Calculated properties

| crystal | system | functional | remark | result |
|---|---|---|---|---|
| α-cristobalite SiO2(101) with 4.9 single silanols per nm² | reaction O-SbCl2* + H2S → O-SbCl(SH)* + HCl (co-reactant's ligand exchange; following O-H* + SbCl3 → O-SbCl2* + HCl; the grafted Sb is bonded to one O of the surface), 1.63 nm² cell | r2SCAN+rVV10 | not checked against measurements | binding energy before reaction (negative if bound) -0.46 eV; reaction energy from separated reactants to separated products 0.33 eV; reaction energy at the most stable site found, from separated reactants to separated products 0.24 eV; pre-desorption reaction energy, from separated reactants to adsorbed products 0.00 eV; desorption energy of the gaseous product 0.32 eV |
| InGaZnO<sub>4</sub> quenched into the amorphous state at 3 K ps⁻¹ | In atom (bonded to 6 O at 2.12 to 2.24 Å), pristine structure from quench run 6 | r2SCAN with semicore states | such values missed their lab check, which had only other elements; a learned potential made the glass; the sign means little, as η is near 1 | C_Q(¹¹⁵In) 99 MHz |
| SrF<sub>2</sub>(111) surface | reaction Sr(NMe2)* + F* + Ga(NMe2)3(g) → Sr(NMe2)2* + GaF(NMe2)2(g) at a top Sr atom (originally bonded to 7 F), 1.29 nm^2 surface supercell | rev-vdW-DF2//r2SCAN+rVV10 | not checked against measurements | energy change on ligand uptake 1.49 eV |
| gaseous SiEt(NMe2)2 | name: bis(dimethylamido)(ethyl)silicon | G0W0@ωB97X-D3(BJ)//ωB97X-D3(BJ) | not checked against measurements | electron binding energy of occupied level 25, numbered downward from the highest with degenerate levels taken together 27.8 eV |